Relaxed structures from a DFT study of Zn on Ga's site at the As core of the Lomer edge dislocation in GaAs (F-43m)

They can include metastable forms and reference structures, such as a clean host or a free molecule. Learned potentials proposed many of the starting structures, and made any amorphous part.

The defect in the dipole's cell (As280Ga279Zn, net moment 0.5 μB), relaxed in r2SCAN:
560
Lattice="19.9079 -20.1493 -2.0116 19.9108 20.1493 1.9971 0 0 16.0337" pbc="T T T"
Ga 19.951 -18.002 -0.009
As 22.045 -16.564 -0.01
As 18.076 -16.506 -0.009
Ga 24.44 -12.283 -0.01
Ga 20.448 -12.248 -0.01
Ga 16.55 -12.141 -0.008
Ga 12.633 -11.978 -0.006
As 26.516 -10.883 -0.009
As 18.536 -10.753 -0.008
As 22.46 -10.811 -0.01
As 10.616 -10.671 -0.004
As 14.641 -10.676 -0.008
Ga 8.625 -6.673 -0.002
Ga 12.601 -6.673 -0.007
Ga 16.507 -6.563 -0.008
Ga 20.381 -6.475 -0.009
Ga 24.398 -6.462 -0.009
Ga 28.508 -6.365 -0.022
Ga 32.544 -6.365 -0.022
As 10.615 -5.364 -0.004
As 6.72 -5.224 -0.002
As 14.509 -5.224 -0.006
As 18.364 -5.037 -0.007
As 22.327 -5.026 -0.007
As 26.372 -4.973 -0.003
As 34.68 -4.974 -0.005
As 30.526 -4.85 0.016
Ga 9.393 -1.241 -0.005
Ga 11.828 -1.243 -0.002
Ga 5.548 -0.823 -0.002
Ga 15.677 -0.822 -0.005
Ga 1.537 -0.741 -0.001
Ga 19.694 -0.741 -0.007
Ga 23.731 -0.697 -0.006
Ga 37.322 -0.697 -0.012
Ga 27.803 -0.633 0.016
Ga 33.249 -0.633 0.012
As 19.554 -19.401 1.996
Ga 18.296 -15.093 1.995
Ga 22.262 -15.141 1.994
As 20.332 -13.67 1.995
As 24.35 -13.738 1.993
As 16.477 -13.517 1.996
Ga 18.54 -9.359 1.996
Ga 22.468 -9.364 1.994
Ga 26.517 -9.385 1.994
Ga 30.526 -9.391 1.994
Ga 10.615 -9.329 2
Ga 14.634 -9.331 1.996
As 8.605 -8.015 2.002
As 12.627 -8.015 1.998
As 16.585 -7.931 1.997
As 20.479 -7.899 1.996
As 24.473 -7.927 1.994
As 28.518 -7.866 1.993
Ga 10.609 -4.032 2
Ga 6.836 -3.863 2.003
Ga 14.387 -3.863 1.998
Ga 18.164 -3.624 1.997
Ga 22.134 -3.593 1.996
Ga 26.238 -3.494 1.994
Ga 34.815 -3.494 1.991
Zn 30.526 -3.35 1.995
As 8.786 -2.516 1.998
As 12.438 -2.518 2.004
As 5.114 -2.214 2.002
As 16.112 -2.213 1.999
As 20.048 -2.146 1.997
As 24.054 -2.116 1.996
As 36.996 -2.116 1.99
As 28.223 -2.021 1.994
As 32.829 -2.021 1.991
Ga 8.184 1.908 2
Ga 13.041 1.907 2.002
Ga 4.055 2.099 2.002
Ga 17.174 2.097 1.999
Ga 21.19 2.147 1.998
Ga 25.125 2.208 1.996
Ga 35.929 2.209 1.989
Ga 28.796 2.674 1.994
Ga 32.257 2.674 1.993
As 10.614 3.104 2.001
As 6.242 3.465 2
As 14.987 3.461 2.002
As 19.094 3.582 2
As 23.066 3.642 1.998
As 26.773 3.931 1.995
As 34.28 3.931 1.991
As 30.526 4.276 1.993
Ga 8.604 7.721 2.001
Ga 12.629 7.721 2.001
Ga 16.701 7.864 2.001
Ga 20.694 7.899 2
Ga 24.592 8.008 1.997
Ga 28.51 8.171 1.994
As 10.617 9.244 2.002
As 14.626 9.264 2.002
As 18.681 9.334 2.001
As 22.605 9.395 1.998
As 26.503 9.473 1.996
Ga 24.633 13.585 1.997
Ga 16.746 13.687 2.001
Ga 20.761 13.673 1.998
As 18.815 15.122 1.999
As 22.777 15.111 1.997
Ga 19.95 -18.002 4
As 22.044 -16.564 3.998
As 18.075 -16.506 4
Ga 24.44 -12.283 3.997
Ga 20.448 -12.248 3.999
Ga 16.55 -12.141 4
Ga 12.633 -11.978 4.002
As 26.515 -10.883 3.996
As 18.536 -10.753 4
As 22.46 -10.811 3.998
As 10.616 -10.671 4.004
As 14.641 -10.676 4.001
Ga 8.625 -6.673 4.007
Ga 12.601 -6.673 4.002
Ga 16.507 -6.563 4.001
Ga 20.381 -6.475 4
Ga 24.398 -6.461 3.997
Ga 28.507 -6.365 4.007
Ga 32.546 -6.365 4.007
As 10.615 -5.364 4.005
As 6.72 -5.224 4.006
As 14.509 -5.224 4.003
As 18.364 -5.036 4.001
As 22.328 -5.026 3.999
As 26.372 -4.972 3.991
As 34.68 -4.974 3.989
As 30.526 -4.851 3.972
Ga 9.393 -1.241 4.004
Ga 11.828 -1.243 4.007
Ga 5.548 -0.823 4.006
Ga 15.677 -0.822 4.003
Ga 1.537 -0.741 4.007
Ga 19.694 -0.741 4.001
Ga 23.731 -0.697 3.997
Ga 37.321 -0.697 3.992
Ga 27.802 -0.633 3.972
Ga 33.25 -0.632 3.97
As 7.746 0.526 4.004
As 13.481 0.523 4.007
As 3.675 0.696 4.006
As 17.555 0.694 4.004
As 21.586 0.748 4.002
As 25.617 0.828 4.003
As 35.436 0.828 3.996
As 29.28 1.334 3.997
As 31.772 1.333 3.996
Ga 10.616 4.635 4.005
Ga 6.407 4.91 4.005
Ga 14.823 4.907 4.006
Ga 18.878 5.006 4.004
Ga 22.846 5.055 4.003
Ga 26.68 5.303 3.998
Ga 34.374 5.304 3.994
Ga 30.527 5.575 3.996
As 8.583 6.213 4.005
As 12.649 6.212 4.005
As 16.79 6.407 4.006
As 20.809 6.476 4.004
As 24.665 6.631 4.001
As 28.518 6.838 3.998
As 32.536 6.838 3.995
Ga 14.626 10.764 4.004
Ga 18.674 10.783 4.004
Ga 22.601 10.789 4.002
Ga 26.508 10.818 4.001
As 16.669 12.221 4.004
As 20.662 12.248 4.003
As 24.557 12.216 4.001
As 12.625 12.283 4.004
Ga 22.975 16.524 4.001
Ga 19.008 16.556 4.002
As 21.092 18.003 4
As 19.549 -19.402 6.004
Ga 18.295 -15.094 6.004
Ga 22.261 -15.141 6.002
As 20.331 -13.671 6.003
As 24.349 -13.739 6.001
As 16.477 -13.517 6.005
Ga 18.54 -9.36 6.004
Ga 22.466 -9.365 6.002
Ga 26.509 -9.395 6.004
Ga 10.615 -9.329 6.008
Ga 14.633 -9.331 6.005
As 8.605 -8.015 6.011
As 12.627 -8.015 6.006
As 16.584 -7.931 6.005
As 20.478 -7.899 6.004
As 24.472 -7.928 6.001
As 28.511 -7.882 6.001
Ga 10.609 -4.032 6.008
Ga 6.835 -3.863 6.011
Ga 14.389 -3.863 6.006
Ga 18.167 -3.625 6.004
Ga 22.141 -3.595 6.002
Ga 26.236 -3.522 5.995
Ga 34.817 -3.522 5.992
Ga 30.527 -3.406 5.979
As 8.786 -2.516 6.007
As 12.438 -2.518 6.012
As 5.112 -2.215 6.01
As 16.115 -2.214 6.007
As 20.054 -2.146 6.005
As 24.066 -2.116 6.002
As 36.985 -2.116 5.996
As 28.23 -2.024 5.991
As 32.823 -2.024 5.989
Ga 8.183 1.908 6.008
Ga 13.041 1.907 6.01
Ga 4.054 2.098 6.011
Ga 17.175 2.097 6.008
Ga 21.191 2.146 6.006
Ga 25.126 2.207 6.005
Ga 35.928 2.208 5.997
Ga 28.794 2.676 5.995
Ga 32.259 2.676 5.994
As 10.614 3.104 6.009
As 6.241 3.465 6.008
As 14.988 3.461 6.01
As 19.095 3.582 6.009
As 23.066 3.641 6.008
As 26.772 3.933 6.003
As 34.281 3.932 5.999
As 30.527 4.277 6
Ga 8.604 7.721 6.009
Ga 12.629 7.721 6.009
Ga 16.701 7.864 6.009
Ga 20.694 7.899 6.008
Ga 24.592 8.008 6.005
Ga 28.51 8.171 6.002
As 10.617 9.243 6.008
As 14.626 9.265 6.007
As 18.681 9.334 6.009
As 22.605 9.395 6.007
As 26.503 9.473 6.005
Ga 24.633 13.586 6.006
Ga 16.746 13.687 6.007
Ga 20.761 13.673 6.007
As 18.815 15.122 6.005
As 22.777 15.111 6.005
Ga 19.947 -18.004 8.008
As 22.042 -16.565 8.006
As 18.071 -16.51 8.008
Ga 24.437 -12.286 8.007
Ga 20.447 -12.248 8.007
Ga 16.55 -12.141 8.009
Ga 12.633 -11.978 8.011
As 26.513 -10.889 8.006
As 18.536 -10.753 8.008
As 22.459 -10.812 8.006
As 10.616 -10.671 8.012
As 14.64 -10.676 8.009
Ga 8.625 -6.673 8.015
Ga 12.601 -6.673 8.01
Ga 16.507 -6.562 8.009
Ga 20.38 -6.476 8.008
Ga 24.39 -6.469 8.006
Ga 28.476 -6.385 8.004
Ga 32.576 -6.386 8.004
As 10.615 -5.364 8.013
As 6.72 -5.224 8.015
As 14.509 -5.224 8.011
As 18.364 -5.036 8.009
As 22.327 -5.026 8.007
As 26.365 -4.975 8.004
As 34.687 -4.976 8.002
As 30.526 -4.859 8.01
Ga 9.393 -1.241 8.012
Ga 11.828 -1.242 8.015
Ga 5.545 -0.823 8.014
Ga 15.679 -0.823 8.011
Ga 1.533 -0.742 8.015
Ga 19.698 -0.742 8.01
Ga 23.738 -0.7 8.006
Ga 37.315 -0.7 8
Ga 27.828 -0.632 7.997
Ga 33.226 -0.632 7.995
As 7.744 0.525 8.012
As 13.482 0.523 8.015
As 3.672 0.695 8.014
As 17.558 0.693 8.012
As 21.591 0.746 8.01
As 25.628 0.819 8.008
As 35.425 0.82 8
As 29.283 1.342 8.004
As 31.77 1.342 8.003
Ga 10.616 4.633 8.013
Ga 6.406 4.909 8.013
Ga 14.824 4.906 8.014
Ga 18.879 5.006 8.012
Ga 22.847 5.054 8.012
Ga 26.681 5.304 8.007
Ga 34.373 5.304 8.003
Ga 30.527 5.575 8.005
As 8.582 6.211 8.012
As 12.649 6.21 8.013
As 16.79 6.407 8.013
As 20.81 6.475 8.013
As 24.666 6.631 8.01
As 28.518 6.838 8.007
As 32.536 6.839 8.004
Ga 10.618 10.747 8.015
Ga 14.634 10.753 8.015
Ga 18.676 10.782 8.012
Ga 22.602 10.788 8.011
Ga 26.508 10.818 8.009
As 16.67 12.22 8.01
As 20.663 12.248 8.011
As 24.557 12.216 8.01
As 12.632 12.266 8.012
Ga 22.972 16.524 8.009
Ga 19.002 16.554 8.008
As 21.087 18.002 8.008
As 19.549 -19.402 10.013
Ga 18.294 -15.094 10.011
Ga 22.26 -15.142 10.011
As 20.331 -13.671 10.01
As 24.348 -13.741 10.01
As 16.476 -13.518 10.013
Ga 18.539 -9.36 10.012
Ga 22.465 -9.367 10.011
Ga 26.506 -9.398 10.01
Ga 10.615 -9.329 10.017
Ga 14.633 -9.331 10.013
As 8.605 -8.015 10.019
As 12.627 -8.015 10.015
As 16.584 -7.931 10.014
As 20.478 -7.899 10.012
As 24.471 -7.929 10.011
As 28.513 -7.881 10.01
Ga 10.609 -4.032 10.017
Ga 6.835 -3.863 10.02
Ga 14.389 -3.863 10.015
Ga 18.168 -3.625 10.013
Ga 22.142 -3.596 10.012
Ga 26.233 -3.525 10.011
Ga 34.82 -3.525 10.009
Ga 30.527 -3.372 10.009
As 8.786 -2.516 10.015
As 12.438 -2.517 10.021
As 5.111 -2.215 10.019
As 16.115 -2.214 10.016
As 20.055 -2.147 10.014
As 24.067 -2.117 10.013
As 36.983 -2.117 10.007
As 28.23 -2.024 10.011
As 32.823 -2.024 10.008
Ga 8.182 1.907 10.017
Ga 13.042 1.906 10.018
Ga 4.052 2.097 10.019
Ga 17.177 2.096 10.016
Ga 21.194 2.144 10.014
Ga 25.133 2.202 10.014
Ga 35.921 2.203 10.006
Ga 28.794 2.677 10.01
Ga 32.259 2.677 10.009
As 10.614 3.103 10.017
As 6.24 3.464 10.016
As 14.989 3.46 10.018
As 19.097 3.581 10.017
As 23.071 3.638 10.015
As 26.772 3.933 10.012
As 34.281 3.933 10.008
As 30.526 4.277 10.01
Ga 8.603 7.716 10.018
Ga 12.631 7.716 10.018
Ga 16.704 7.861 10.018
Ga 20.694 7.899 10.016
Ga 24.593 8.008 10.014
Ga 28.51 8.171 10.011
As 10.617 9.237 10.017
As 14.629 9.259 10.017
As 18.682 9.334 10.017
As 22.606 9.394 10.015
As 26.503 9.473 10.013
Ga 24.633 13.586 10.014
Ga 16.753 13.68 10.015
Ga 20.762 13.672 10.015
As 18.815 15.122 10.014
As 22.777 15.111 10.013
Ga 19.95 -18.002 12.017
As 22.044 -16.565 12.015
As 18.075 -16.507 12.015
Ga 24.437 -12.286 12.014
Ga 20.447 -12.249 12.015
Ga 16.55 -12.141 12.017
Ga 12.633 -11.978 12.019
As 26.513 -10.889 12.014
As 18.536 -10.753 12.017
As 22.459 -10.812 12.015
As 10.616 -10.671 12.021
As 14.64 -10.676 12.017
Ga 8.625 -6.673 12.024
Ga 12.601 -6.673 12.018
Ga 16.507 -6.562 12.017
Ga 20.38 -6.476 12.017
Ga 24.391 -6.469 12.016
Ga 28.476 -6.386 12.016
Ga 32.577 -6.386 12.015
As 10.615 -5.364 12.022
As 6.719 -5.224 12.023
As 14.509 -5.224 12.02
As 18.364 -5.036 12.018
As 22.327 -5.026 12.017
As 26.365 -4.975 12.018
As 34.687 -4.976 12.016
As 30.526 -4.86 12.009
Ga 9.393 -1.241 12.02
Ga 11.828 -1.242 12.023
Ga 5.545 -0.823 12.023
Ga 15.68 -0.823 12.02
Ga 1.533 -0.742 12.024
Ga 19.698 -0.742 12.019
Ga 23.737 -0.7 12.019
Ga 37.315 -0.7 12.013
Ga 27.829 -0.633 12.026
Ga 33.226 -0.632 12.023
As 7.744 0.525 12.021
As 13.482 0.523 12.024
As 3.672 0.695 12.023
As 17.558 0.693 12.021
As 21.591 0.746 12.019
As 25.628 0.819 12.019
As 35.425 0.82 12.012
As 29.283 1.342 12.017
As 31.77 1.342 12.015
Ga 10.616 4.631 12.022
Ga 6.405 4.907 12.021
Ga 14.825 4.905 12.022
Ga 18.88 5.004 12.021
Ga 22.848 5.054 12.018
Ga 26.681 5.304 12.017
Ga 34.373 5.304 12.013
Ga 30.527 5.574 12.015
As 8.582 6.208 12.021
As 12.65 6.208 12.022
As 16.792 6.404 12.022
As 20.81 6.475 12.02
As 24.666 6.631 12.018
As 28.518 6.838 12.015
As 32.536 6.839 12.012
Ga 10.618 10.743 12.021
Ga 14.637 10.751 12.021
Ga 18.677 10.78 12.021
Ga 22.602 10.788 12.019
Ga 26.508 10.818 12.018
As 16.672 12.218 12.021
As 20.663 12.248 12.019
As 24.557 12.217 12.018
As 12.63 12.268 12.021
Ga 22.971 16.523 12.018
Ga 19.001 16.553 12.019
As 21.085 18.002 12.017
As 19.554 -19.401 14.021
Ga 18.296 -15.093 14.02
Ga 22.262 -15.141 14.02
As 20.332 -13.67 14.019
As 24.35 -13.739 14.019
As 16.477 -13.517 14.022
Ga 18.54 -9.36 14.021
Ga 22.466 -9.365 14.019
Ga 26.508 -9.396 14.017
Ga 10.615 -9.329 14.025
Ga 14.633 -9.331 14.021
As 8.605 -8.015 14.028
As 12.627 -8.015 14.023
As 16.584 -7.932 14.022
As 20.478 -7.899 14.021
As 24.472 -7.928 14.021
As 28.511 -7.882 14.019
Ga 10.609 -4.032 14.025
Ga 6.835 -3.863 14.028
Ga 14.389 -3.863 14.023
Ga 18.167 -3.625 14.022
Ga 22.141 -3.595 14.023
Ga 26.236 -3.521 14.028
Ga 34.818 -3.521 14.026
Ga 30.527 -3.409 14.04
As 8.786 -2.516 14.023
As 12.438 -2.517 14.029
As 5.112 -2.215 14.027
As 16.115 -2.214 14.025
As 20.054 -2.146 14.023
As 24.065 -2.116 14.023
As 36.986 -2.116 14.017
As 28.23 -2.024 14.031
As 32.823 -2.025 14.028
Ga 8.183 1.908 14.025
Ga 13.041 1.906 14.027
Ga 4.053 2.098 14.027
Ga 17.175 2.096 14.024
Ga 21.191 2.145 14.023
Ga 25.126 2.207 14.023
Ga 35.927 2.208 14.015
Ga 28.794 2.676 14.026
Ga 32.259 2.676 14.025
As 10.614 3.103 14.026
As 6.241 3.464 14.025
As 14.988 3.46 14.028
As 19.096 3.582 14.026
As 23.067 3.641 14.022
As 26.772 3.932 14.02
As 34.281 3.932 14.016
As 30.527 4.277 14.019
Ga 8.603 7.716 14.025
Ga 12.631 7.716 14.025
Ga 16.704 7.86 14.025
Ga 20.694 7.898 14.024
Ga 24.592 8.007 14.022
Ga 28.51 8.171 14.02
As 10.617 9.237 14.026
As 14.629 9.259 14.025
As 18.682 9.333 14.026
As 22.606 9.394 14.023
As 26.503 9.473 14.021
Ga 24.633 13.586 14.022
Ga 16.753 13.68 14.026
Ga 20.762 13.672 14.024
As 18.815 15.122 14.024
As 22.777 15.111 14.022
As 7.745 0.525 16.029
As 13.481 0.523 16.032
As 3.675 0.695 16.032
As 17.555 0.694 16.029
As 21.586 0.748 16.027
As 25.617 0.827 16.024
As 35.436 0.828 16.017
As 29.281 1.334 16.024
As 31.772 1.334 16.023
Ga 10.616 4.633 16.03
Ga 6.406 4.909 16.03
Ga 14.824 4.906 16.031
Ga 18.878 5.006 16.029
Ga 22.846 5.055 16.027
Ga 26.68 5.303 16.025
Ga 34.373 5.304 16.021
Ga 30.527 5.575 16.023
As 8.583 6.211 16.031
As 12.649 6.21 16.031
As 16.79 6.407 16.031
As 20.809 6.476 16.029
As 24.666 6.631 16.026
As 28.518 6.838 16.024
As 32.536 6.838 16.021
Ga 10.618 10.747 16.027
Ga 14.635 10.753 16.028
Ga 18.676 10.782 16.03
Ga 22.602 10.788 16.027
Ga 26.508 10.818 16.026
As 16.671 12.219 16.031
As 20.663 12.248 16.028
As 24.557 12.216 16.026
As 12.632 12.266 16.03
Ga 22.972 16.524 16.027
Ga 19.002 16.554 16.029
As 21.087 18.002 16.026
